DFT results

the B82-Zr2Al (11-20) surface (top layer Zr2Al, then Zr2Al) was studied in r²SCAN, where its outward displacement of the outermost Al atoms relative to the slab centre equals -0.01 Å.
Within r²SCAN, the Pd5Ga3 (010) surface in Pbam, orthorhombic (top layer a half layer of PdGa, then Pd) is found to have an outward displacement of the outermost Pd atoms relative to the slab centre of -0.32 Å and an outward displacement of the outermost Ga atoms relative to the slab centre of -0.05 Å.
the Sr3Zn2In4 (100) surface in C2/m, monoclinic (top layer a half layer of Sr, then In) was studied in r²SCAN, where its outward displacement of the outermost Sr atoms relative to the slab centre equals -0.27 Å.
Within r2SCAN+rVV10, the (100) surface of CrTe3 in P21/c (ending in Te over 2 Te) is found to have an outward displacement of the outermost Te atoms relative to the slab centre of 0.00 Å.
the FeB-type YCu (001) surface in Pnma, orthorhombic (top layer YCu, then YCu) was studied in r²SCAN, where its outward displacement of the outermost Y atoms relative to the slab centre equals -0.09 Å and its outward displacement of the outermost Cu atoms relative to the slab centre equals -0.21 Å.
the Zr3AlN (010) surface in Cmcm, orthorhombic (top layer a half layer of Al, then 2 Zr) was studied in r²SCAN, where its outward displacement of the outermost Al atoms relative to the slab centre equals 0.00 Å.
the pre-perovskite PbTiO3 (001) surface in I4/m, tetragonal (top layer PbTiO3, then PbTiO3) was studied in r²SCAN, where its outward displacement of the outermost Pb atoms relative to the slab centre equals -0.15 Å and its outward displacement of the outermost Ti atoms relative to the slab centre equals -0.13 Å.
Within r2SCAN+rVV10, the (0001) surface of Sn3Te4 in R-3m (ending in Te over Sn) is found to have an outward displacement of the outermost Te atoms relative to the slab centre of -0.01 Å.
the hexagonal Laves phase ZrV2 (10-10) surface (top layer Zr2V, then 2 V) was studied in r²SCAN, where its outward displacement of the outermost Zr atoms relative to the slab centre equals -0.12 Å and its outward displacement of the outermost V atoms relative to the slab centre equals -0.04 Å.
the SrAu2 (001) surface in Imma, orthorhombic (top layer 2 Au, then Sr) was studied in r²SCAN, where its outward displacement of the outermost Au atoms relative to the slab centre equals -0.09 Å.
Within r²SCAN, the rock-salt CeN (111) surface (top layer a half layer of N, then Ce) is found to have an outward displacement of the outermost N atoms relative to the slab centre of -0.65 Å.
Within r²SCAN, the α-Sr2P2O7 (011) surface (top layer Sr, then O) is found to have an outward displacement of the outermost Sr atoms relative to the slab centre of -0.45 Å.
the LiSrBi (101) surface in Pnma, orthorhombic (top layer Bi, then 2 Sr) was studied in r2SCAN+rVV10, where its outward displacement of the outermost Bi atoms relative to the slab centre equals -0.12 Å.
the Sr2Zn4InGe3 (112) surface in P-4m2, tetragonal (top layer Ge, then Zn) was studied in r²SCAN, where its outward displacement of the outermost Ge atoms relative to the slab centre equals 0.09 Å.
Within r²SCAN, the (011) surface of Rb2BiMoO4(PO4) in Ibca (ending in Rb over BiO) is found to have an outward displacement of the outermost Rb atoms relative to the slab centre of -0.40 Å.
Within r²SCAN, the (100) face of AgSnO(PO4) in C2/c, monoclinic (top layer O, then O and AgSnOP) is found to have an outward displacement of the outermost O atoms relative to the slab centre of -0.09 Å.